First-principles data

[PBEsol] rhombohedral LiIn2BiI6 (space group R3, No. 146): hole eff. mass (directional harmonic avg.) = 0.687 m₀, Voigt–Reuss–Hill shear modulus = 4.94 GPa, Young's modulus E in the Hill approximation = 12.61 GPa, elastic stiffness constant C11 = 18.05 GPa, elastic stiffness constant C12 = 8.82 GPa
[PBEsol] NbPt4 (space group I4/m): density of electronic states g(E) within roughly 0.2 eV on either side of the Fermi level = 1.010 states/eV per atom, Voigt–Reuss–Hill shear modulus = 105.3 GPa, Young's modulus E in the Hill approximation = 280.8 GPa, elastic stiffness constant C11 = 401.3 GPa, elastic stiffness constant C12 = 205.8 GPa, elastic stiffness constant C13 = 229.0 GPa
[r2SCAN] ScAl2N3 (space group I-4m2), at 2.5 GPa: calculated VBM–CBM gap = 2.84 eV
[r2SCAN] orthorhombic Na2AgBr3 (space group Immm, No. 71): average electron effective mass = 0.32 m₀
[HSE06] tetragonal TiMo2N (space group P4/nmm, No. 129): lowest zone-center optical phonon frequency (negative if imaginary) = 109.8 1/cm
[HSEsol] cubic CrRu3 (space group Pm-3m, No. 221): calculated VBM–CBM gap = 0.00 eV
[rVV10] trigonal MoCl6 (space group P-31m, No. 162), at p = 0.5 GPa (remark: without LO-TO splitting): highest optical phonon frequency at Γ = 368 1/cm
[MACE-MPA-0 (machine-learned potential)] trigonal ordered Sr0.5Ca0.5SO4 (space group P-3m1, No. 164) (remark: without LO-TO splitting): highest optical phonon frequency at Γ = 1119 1/cm
[PBEsol] monoclinic NaLi2TaO4 (space group C2/m, No. 12): cell volume per atom = 10.9 Å^3/atom
[BLYP] TiTa3Zr2N6 (space group R32): formation energy from the elements = -1.52 eV/atom
[r2SCAN] hexagonal Be3N2 (space group P63/mmc, No. 194) (remark: without LO-TO splitting): highest optical phonon frequency at Γ = 1116 1/cm
[PET-OMat-S+D3(BJ) (machine-learned potential)] Y2H2ClI3 (space group P3m1): formation energy from the elements = -1.63 eV/atom